Simulation summary

A Zn atom (bonded to 4 O at 1.91 to 2.03 Å) in amorphous InGaZnO4 (a-InGaZnO4) (defect-free, melt-quenched sample 6) was studied in HSE06 on r2SCAN geometries (remark: such values missed their lab check; a learned potential made the glass), where its ⁶⁷Zn NMR quadrupolar coupling parameter C_Q equals 21.0 MHz.
Within PBEsol at r2SCAN's lattice, Al substituting for Si complexed with the O vacancy in sinoite (Si2N2O) (C1 geometry, q = +1) is found to have an average distance between the defect Al atom and 3 neighboring N atoms of 1.762 angstrom.